Calculated properties

Q: What does PBEsol give for MgMnCu2S4 (100) [I-42m] (10.6 Å slab)?
A: The surface energy is 0.79 J/m².

Task: estimate the PBEsol result for Nb2Cu (101) [I4/mcm] (9.5 Å slab).
Answer: surface energy 2.53 J/m²

Q: What does N12 give for the (11-20) surface of Ti3Ru4Zn [R-3m] (10.7 Å film) (remark: doubtful: it includes the strain energy of another functional's geometry)?
A: The surface energy is 2.51 J/m².

Q: What does r²SCAN give for the (001) surface of Sr4Ag [I4/m] (8.1 Å film)?
A: The surface energy is 0.49 J/m².

Q: What does HSE06 give for TaPt2Pd (001) [Pmmn] (14.5 Å slab) (remark: doubtful: it includes the strain energy of another functional's geometry)?
A: The surface energy is 1.95 J/m².

Task: estimate the PET-OMat-S (machine-learned potential) result for the (010) surface of LaFe2C2 [Fddd] (6.4 Å film).
Answer: surface energy 1.23 J/m²

Task: estimate the r²SCAN result for Ga6P2As3Sb (010) [Cm] (12.0 Å slab).
Answer: surface energy 0.65 J/m²

Q: What does r²SCAN+D3(BJ) give for ordered Ga0.2Al0.8As0.2Sb0.8 (11-20) [R3m] (6.4 Å slab) (remark: doubtful: it includes the strain energy of another functional's geometry)?
A: The surface energy is 0.77 J/m².

Task: estimate the HSE06 result for Zr2RuPd (110) [P4/mmm] (9.1 Å slab) (remark: doubtful: it includes the strain energy of another functional's geometry).
Answer: surface energy 1.60 J/m²

Q: What does PBEsol give for alpha-quartz silica (0001) [P3_221] (9.1 Å slab)?
A: The surface energy is 2.40 J/m².
Measurements on SiO2 (quartz, P3121) find a mean surface energy of 0.78 J/m² (powder).

Q: What does PBEsol give for HfZrMoZn (110) [F-43m] (4.7 Å slab)?
A: The surface energy is 1.96 J/m².

Task: estimate the HSE06 result for IrAg2Zn8 (001) [Immm] (5.7 Å slab) (remark: doubtful: it includes the strain energy of another functional's geometry).
Answer: surface energy 0.89 J/m²

Q: What does LDA give for the (100) surface of ScHfTaO6 [P42nm] (4.8 Å film) (remark: doubtful: it includes the strain energy of another functional's geometry)?
A: The surface energy is 1.47 J/m².

Task: estimate the HSE12s result for MnPt3Cu (010) [Cmcm] (9.2 Å slab) (remark: not the ground state; doubtful: it includes the strain energy of another functional's geometry).
Answer: surface energy 1.66 J/m²

Q: What does r²SCAN give for the (010) surface of Fe2C [Pbcm] (7.3 Å film)?
A: The surface energy is 2.80 J/m².

Task: estimate the LDA result for PtTe5 (100) [P2/m] (5.1 Å slab) (remark: doubtful: it includes the strain energy of another functional's geometry).
Answer: surface energy 0.45 J/m²

Q: What does PET-OMat-S (machine-learned potential) give for MoIrAl (100) [Imma] (13.7 Å slab)?
A: The surface energy is 1.82 J/m².

Task: estimate the HSE06 result for ScRh4Ga3 (10-10) [R-3m] (6.2 Å slab) (remark: doubtful: it includes the strain energy of another functional's geometry).
Answer: surface energy 1.93 J/m²

Task: estimate the HSE06 result for Ag2SiS3 (100) [Cmc2_1] (5.7 Å slab).
Answer: surface energy 0.14 J/m²

Q: What does PBEsol give for the (110) surface of NbRhAu [I4mm] (9.5 Å film)?
A: The surface energy is 1.75 J/m².

Q: What does HSE06 give for the (10-10) surface of AuPd2InSn2 [P-3m1] (11.9 Å film) (remark: doubtful: it includes the strain energy of another functional's geometry)?
A: The surface energy is 0.62 J/m².

Q: What does r²SCAN give for Mg4MnPd5 (110) [P4/mmm] (4.3 Å slab) (remark: not the ground state)?
A: The surface energy is 1.27 J/m².

Task: estimate the PET-OMat-S (machine-learned potential) result for the (111) surface of PdZn3 [Pm-3m] (4.4 Å film).
Answer: surface energy 0.77 J/m²

Task: estimate the r²SCAN result for the (100) surface of SrGeV2O8 [C2/m] (8.4 Å film).
Answer: surface energy 1.89 J/m²

Q: What does MACE-MPA-0 (machine-learned potential) give for zirconium disulfide (100) [P2_1/m] (4.8 Å slab)?
A: The surface energy is 0.08 J/m².

Task: estimate the HSE06 result for hexalithium uranate (10-11) [R-3m] (15.5 Å slab).
Answer: surface energy 0.47 J/m²

Q: What does AM05 give for the (11-20) surface of MgTi2C [R-3m] (9.2 Å film) (remark: doubtful: it includes the strain energy of another functional's geometry)?
A: The surface energy is 2.37 J/m².

Task: estimate the HSE06 result for Y2Pt2In (100) [P4/mbm] (7.7 Å slab) (remark: doubtful: it includes the strain energy of another functional's geometry).
Answer: surface energy 1.45 J/m²

Task: estimate the r²SCAN+SOC result for Y6Sb5Se (010) [C2/m] (19.2 Å slab) (remark: doubtful: it includes the strain energy of another functional's geometry).
Answer: surface energy 1.16 J/m²

Task: estimate the r²SCAN result for Sc3Pd7 (100) [C2/m] (14.1 Å slab).
Answer: surface energy 1.52 J/m²

Task: estimate the PBEsol result for the (110) surface of Ti3Al7 [C2/m] (11.2 Å film).
Answer: surface energy 1.89 J/m²

Task: estimate the mBEEF result for ordered InGaS1.5Se1.5 (100) [C2] (14.3 Å slab) (remark: doubtful: it includes the strain energy of another functional's geometry).
Answer: surface energy 0.22 J/m²